Calculated properties

cubic TiV<sub>3</sub>Rh<sub>12</sub> in Im-3m, #229 | r²SCAN | N(E) within ~0.4 eV of E<sub>F</sub> 0.664 states/eV per atom
orthorhombic CdPbCu4O6 in Pmm2 | PBEsol | N(E) within ~0.4 eV of E<sub>F</sub> 0.314 states/eV per atom
triclinic C<sub>4</sub>N<sub>5</sub>S<sub>3</sub> in P-1, #2, external pressure of 6 GPa | r²SCAN+D3(BJ) | N(E) within ~0.4 eV of E<sub>F</sub> 0.136 states/eV per atom
rhombohedral Al<sub>13</sub>C<sub>2</sub> in R-3m, #166 | SCAN+rVV10 | N(E) within ~0.4 eV of E<sub>F</sub> 0.321 states/eV per atom
orthorhombic Co<sub>3</sub>PdPtNi<sub>3</sub> in Fmmm, #69 | PBEsol | N(E) within ~0.4 eV of E<sub>F</sub> 1.260 states/eV per atom | spin polarisation in the vicinity of the Fermi level -65.78 % | largest single-site spin moment (m<sub>max</sub>) 1.812 μB
rhombohedral In<sub>6</sub>AlN<sub>3</sub>As<sub>4</sub> in R3m, #160 | r²SCAN | N(E) within ~0.4 eV of E<sub>F</sub> 0.299 states/eV per atom
orthorhombic BaFeNiP<sub>2</sub> in F222, #22 | r²SCAN | N(E) within ~0.4 eV of E<sub>F</sub> 0.513 states/eV per atom | G<sub>H</sub> 45.92 GPa | Hill Young's modulus E<sub>H</sub> 114.6 GPa | largest single-site spin moment (m<sub>max</sub>) 2.339 μB | VRH Poisson's ratio 0.248 | speed of sound (longitudinal, polycrystalline) 4.949 km s⁻¹
AuCu3-type YTl<sub>3</sub> | r²SCAN-L | N(E) within ~0.4 eV of E<sub>F</sub> 0.514 states/eV per atom
Mo3GaC2 in P63/mmc | LDA | N(E) within ~0.4 eV of E<sub>F</sub> 0.670 states/eV per atom
monoclinic Fe<sub>3</sub>CoNi<sub>8</sub> in C2/m, #12 | PBEsol | N(E) within ~0.4 eV of E<sub>F</sub> 0.845 states/eV per atom | spin polarisation in the vicinity of the Fermi level -55.37 % | largest single-site spin moment (m<sub>max</sub>) 2.790 μB
YRu4Sn6 in I-42m | PBEsol | N(E) within ~0.4 eV of E<sub>F</sub> 0.580 states/eV per atom
cubic MnAl<sub>12</sub> in Im-3, #204, under uniaxial strain of +1.5% in the [111] direction, other dimensions fixed | r²SCAN | N(E) within ~0.4 eV of E<sub>F</sub> 0.276 states/eV per atom | energy relative to the unstrained structure 2.226 meV per atom | uniaxial stress σ (positive in tension) 2.957 GPa
CrAl4 in I4/m, spins ferromagnetic | PBEsol | N(E) within ~0.4 eV of E<sub>F</sub> 0.518 states/eV per atom | spin polarisation in the vicinity of the Fermi level -8.50 % | G<sub>H</sub> 28.57 GPa | Hill Young's modulus E<sub>H</sub> 79.36 GPa | elastic stiffness c11 152.6 GPa | elastic stiffness c12 108.5 GPa
TaTiPtAl3 in P63mc | PBEsol | N(E) within ~0.4 eV of E<sub>F</sub> 0.695 states/eV per atom
monoclinic Al<sub>6</sub>N<sub>3</sub>As<sub>2</sub>Sb in Cm, #8, at the lattice parameters of Ga<sub>6</sub>N<sub>3</sub>As<sub>2</sub>Sb | r²SCAN | N(E) within ~0.4 eV of E<sub>F</sub> 0.108 states/eV per atom
tetragonal Sn<sub>2</sub>CdS<sub>3</sub> in I4/mmm, #139, I4/mmm site ordering | HSE06 | N(E) within ~0.4 eV of E<sub>F</sub> 0.035 states/eV per atom
trigonal Ba<sub>3</sub>ScFe<sub>2</sub>O<sub>9</sub> in P-3m1, #164 | r²SCAN | N(E) within ~0.4 eV of E<sub>F</sub> 0.212 states/eV per atom | spin polarisation in the vicinity of the Fermi level 39.74 % | largest single-site spin moment (m<sub>max</sub>) 3.074 μB
trigonal TaNbS<sub>2</sub>Te<sub>2</sub> in P3m1, #156 | r²SCAN+D3(BJ) | N(E) within ~0.4 eV of E<sub>F</sub> 0.719 states/eV per atom
trigonal Mg<sub>3</sub>Cu<sub>2</sub>Zn<sub>2</sub>P<sub>4</sub> in P-3m1, #164, uniaxial strain ∥ [11-20]: -2.4% | r²SCAN | N(E) within ~0.4 eV of E<sub>F</sub> 0.057 states/eV per atom | energy relative to the unstrained structure 4.065 meV per atom | uniaxial stress σ (positive in tension) -3.329 GPa
rhombohedral ordered Hf<sub>0.75</sub>Ti<sub>0.25</sub>Se<sub>2</sub> in R-3m, #166, external pressure of 3 GPa | rev-vdW-DF2 | N(E) within ~0.4 eV of E<sub>F</sub> 0.206 states/eV per atom
orthorhombic Pt<sub>2</sub>Al in Pmma, #51, under biaxial strain of -3% in the (100) plane | HSE06 | N(E) within ~0.4 eV of E<sub>F</sub> 0.169 states/eV per atom
orthorhombic Al<sub>8</sub>SiCN<sub>4</sub>S<sub>2</sub> in Amm2, #38, uniaxial strain ∥ [100]: -3% | HSE06 | N(E) within ~0.4 eV of E<sub>F</sub> 0.072 states/eV per atom
Ru4Rh2NiAl7 in C2/m | r²SCAN | N(E) within ~0.4 eV of E<sub>F</sub> 0.286 states/eV per atom
orthorhombic HfCoGe in Pnma, #62, under biaxial strain of +1.2% in the (001) plane | PBEsol (remark: doubtful: the average over energy may be far from the value at the Fermi level itself, and can even change the other way) | N(E) within ~0.4 eV of E<sub>F</sub> 0.700 states/eV per atom